Calculated properties

thermal ALD of NbSi2 on Si-terminated NbSi2(10-12) from NbCl5, then SiH4, doses: 10 Pa for 2 s then 100 Pa for 10 s, with 5 s purges
functional: a mean-field microkinetic model on optB88-vdW//rev-vdW-DF2 (worse than guessing on published processes)
remark: this model missed its lab check; some by-products' volatility is assumed; saturation is unsure, as dense layers rebuild the surface; etching; that may be false, as this functional puts deposition too far uphill; the amount may depend on the film's assumed reach
net growth per cycle (GPC) of Nb at 200 °C: -1.4 atoms/nm²
net growth per cycle (GPC) of Si at 200 °C: -2.9 atoms/nm²
net growth per cycle (GPC) of Nb at 300 °C: -5.0 atoms/nm²
net growth per cycle (GPC) of Si at 300 °C: -10 atoms/nm²
net growth per cycle (GPC) of Nb at 400 °C: -5.0 atoms/nm²
net growth per cycle (GPC) of Si at 400 °C: -10 atoms/nm²